{"compound": "Co(tmeda)Cl2 adsorbed on Co(0001)", "system": "tmeda: tetramethylethylenediamine", "method": "rev-vdW-DF2", "remark": "a bond is so stretched that an adsorbate may be little more than its pieces; some starts fell apart, so it may be short-lived", "shortest Co_ads–Co_surf distance [Å]": 2.33, "minimum adsorbate–surface Cl–Co distance [Å]": 2.33, "longest Co–N bond in the adsorbed species [Å]": 2.20, "adsorbate C–N bond length [Å]": 1.48, "d(C–C) in the adsorbate [Å]": 1.52}
{"compound": "Co(CH3N(CH3)CH2CHN(CH3)CH3) on the Al/Co-terminated CoAl(110) surface", "method": "rev-vdW-DF2", "shortest Co_ads–Co_surf distance [Å]": 2.20, "minimum adsorbate–surface Co–Al distance [Å]": 2.54, "minimum adsorbate–surface N–Al distance [Å]": 2.40, "adsorbate Co–N bond length [Å]": 1.97, "longest C–N bond in the adsorbed species [Å]": 1.48, "adsorbate Co–C bond length [Å]": 1.92}